[RPBE on rescaled r²SCAN geometries] Al3Sc (scandium trialuminide) (No. 221), free-standing (111) slab, 0.71 nm thick,, slab of 3 atomic layers, ordered N adlayer (3.5 atoms/nm²) on the top surface: DOS at EF per conductor atom = 0.615 states/(eV atom)
[r²SCAN+rVV10] Pca2₁ Hf0.5Zr0.5O2 with 6.25% Gd on cation sites, compensated by vacancies on 1.56% of O sites, ε_biax = -1%, (111) film, one Hf15Zr15Gd2O63 SQS, monodomain, axes: 1 long, 3 along P (P = 0 in fluorite): clamped-ion contribution to the piezoelectric constant e33 = 0.60 C/m2, e33^int = -2.23 C/m2, clamped-ion elastic stiffness C33 = 438 GPa